Simulation summary

* KBiCu2S3 [P-1]: r²SCAN number of 3p electrons per potassium atom in filled states 6.0, occupied K 3p band center relative to the valence band maximum -14.40 eV, number of 6s electrons per bismuth atom in filled states 1.9, occupied Bi 6s band center relative to the valence band maximum -11.10 eV, number of 6p electrons per bismuth atom in filled states 2.4, number of 3d electrons per copper atom in filled states 9.7
* Y₅Ir [C2/m, no. 12]: r²SCAN formation energy from the elements -0.3 eV atom⁻¹
* CaBiO3 [R3]: HSE06 computed E_g^dir 2.28 eV, computed band gap with SOC 1.67 eV, computed direct band gap with SOC 2.23 eV
* SrLaGa₄ [Immm, no. 71]: r²SCAN Re ε_r at 633 nm wavelength 0.36, optical dielectric constant (imaginary part, 633 nm) 13
* C10H8CdClN3O2 [P-1]: r2SCAN+rVV10 elastic stiffness C45 2.6 GPa, elastic stiffness C46 -0.9 GPa, elastic stiffness C56 -1.2 GPa
* BaAuSb [P6̄m2, no. 187]: r2SCAN+rVV10 electronic density of states at the Fermi level N(E_F) 0.12 per eV per atom
* beta-gold monoselenide: r2SCAN+rVV10 B/G ratio 2.70, longitudinal wave velocity 2.24 km s⁻¹, transverse speed of sound 1.12 km s⁻¹, Debye-averaged speed of sound 1.25 km s⁻¹, Debye temperature (Θ_D) 130 K, minimum lattice thermal conductivity 0.30 W/(m·K)
* Ga4Al2O9 [P-3c1]: r²SCAN avg. Bader charge (Ga) 2.01 e, avg. Bader charge (Al) 2.59 e, avg. Bader charge (O) -1.47 e
* CPONCl₂ [P2₁/c, no. 14]: r2SCAN+rVV10 shifted to the HSE06 gap static refractive index n(0) 1.80, optical permittivity ε_opt 3.24, 589 nm refractive index 1.84, Δn (long-wavelength limit) 0.278, birefringence at a wavelength of 589 nm 0.301, Abbe no. 28
* WRhPt3 [C2/c]: r²SCAN CIELAB lightness L* 86, CIE a* -1, color parameter b* 0.00, C* (CIELAB color) 1
* W₂NiIr [Pmm2, no. 25]: r²SCAN CIELAB lightness L* 78, CIE a* 0.00, color parameter b* 1, C* (CIELAB color) 1
* EuMgSi [Pnma, no. 62], 151Eu Mössbauer spectroscopy: r²SCAN isomer shift at Eu nuclei (EuF₃ standard) -8.1 mm/s, Eu Mössbauer quadrupole coupling constant e²qQ 9.06 mm/s, V_zz at the Eu nucleus 7.21 ×10²¹ V/m², EFG asymmetry (Eu) 0.28